a lone sodium adatom on monolayer WS2 was studied in transition-state theory on r²SCAN+rVV10 (remark: this method missed its lab check on barriers), where its hopping rate per path in the easiest direction at 25 °C equals 1.2e+11 s⁻¹. V on Mo's site in MoP (space group P-6m2) was studied in DFT (r2SCAN) (remark: not checked against measurements), where its defect formation energy of dissolved V, chemical potentials fixed by bulk V and bulk Mo equals -0.34 eV.